Simulation summary

At the PBEsol level, zincblende mercury(II) selenide (sheared by +1.2% between the [110] and [001] axes) shows a strain energy per atom of 0.272 meV atom⁻¹ and a tangential stress of 0.260 GPa.
According to PET-OMat-S (machine-learned potential), rhombohedral intermetallic Pt2AuSn4 (#166) (+2% biaxial strain parallel to (0001)) has a strain energy per atom of 7.348 meV atom⁻¹ and a half-trace of the in-plane stress tensor (compression negative) of 2.508 GPa.
At the SevenNet-l3i5 (machine-learned potential) level, Ni8B3C (P422) (-1.2% biaxial strain in the (110) plane) shows a strain energy per atom of 3.122 meV atom⁻¹ and a half-trace of the in-plane stress tensor (compression negative) of -4.887 GPa.
According to PET-OMat-S (machine-learned potential), Ba5In (P4/mmm) (+2% uniaxial strain along [100], other dimensions held) has a strain energy per atom of 1.411 meV atom⁻¹ and an axial stress under uniaxial loading (tensile positive) of 0.397 GPa.
According to EAM (force field), hexagonal intermetallic Cu3Al (#194) (-1.5% biaxial strain parallel to (10-10)) has a strain energy per atom of 5.079 meV atom⁻¹ and a half-trace of the in-plane stress tensor (compression negative) of -4.709 GPa.
At the EAM (force field) level, rhombohedral intermetallic Co4Ag3 (#166) (uniaxial strain ε = -1.5% along [11-20]) shows a strain energy per atom of 1.457 meV atom⁻¹ and an axial stress under uniaxial loading (tensile positive) of -2.285 GPa.
According to EAM (force field), Pd5Au2Cu (I4/mmm) (+2.25% uniaxial strain along [100], other dimensions held) has a strain energy per atom of 5.276 meV atom⁻¹ and an axial stress under uniaxial loading (tensile positive) of 4.823 GPa.
At the PET-OMAD-S (machine-learned potential) level, MoW5Ir4Ni2 (Cm) (+2.4% biaxial strain in the (001) plane) shows a strain energy per atom of 18.67 meV atom⁻¹ and a half-trace of the in-plane stress tensor (compression negative) of 8.581 GPa.
According to vdW-DF2, HgPb3Se2Te2 (Cmmm) (+1.2% biaxial strain in the (010) plane) (remark: doubtful) has a strain energy per atom of 2.723 meV atom⁻¹.
At the PET-MAD-S 1.6 (machine-learned potential) level, Mn2FeCo (Amm2) (+1% biaxial strain in the (001) plane) shows a strain energy per atom of 3.034 meV atom⁻¹ and a half-trace of the in-plane stress tensor (compression negative) of 4.627 GPa.
At the r2SCAN+D3(BJ) level, trigonal Hf3TiS4Se4 (#164) (+1.5% biaxial strain parallel to (0001)) shows a strain energy per atom of 4.631 meV atom⁻¹ and a half-trace of the in-plane stress tensor (compression negative) of 2.289 GPa.
According to LDA, monoclinic ordered Cd0.75Hg0.25Se (#6) (-2.4% biaxial strain parallel to (100)) has a strain energy per atom of 8.974 meV atom⁻¹ and a half-trace of the in-plane stress tensor (compression negative) of -2.182 GPa.
At the rev-vdW-DF2 level, monoclinic ruthenium tetraoxide (RuO4) (#15) (-2% biaxial strain parallel to (100)) shows a strain energy per atom of 1.765 meV atom⁻¹ and a half-trace of the in-plane stress tensor (compression negative) of -0.608 GPa.
At the MACE-MPA-0 (machine-learned potential) level, Ti2Nb4Mo8AlAg (C2/m) (+0.8% uniaxial strain along [100]) shows a strain energy per atom of 0.432 meV atom⁻¹ and an axial stress under uniaxial loading (tensile positive) of 0.997 GPa.
According to rev-vdW-DF2, trigonal InSiS3 (#162) (uniaxial strain ε = +3% along [1-100]) has a strain energy per atom of 5.703 meV atom⁻¹ and an axial stress under uniaxial loading (tensile positive) of 2.721 GPa.
At the MACE-MPA-0 (machine-learned potential) level, tetragonal intermetallic Ba2Au4Zn3Ga (#115) (+1.5% biaxial strain parallel to (001)) shows a strain energy per atom of 1.506 meV atom⁻¹ and a half-trace of the in-plane stress tensor (compression negative) of 0.695 GPa.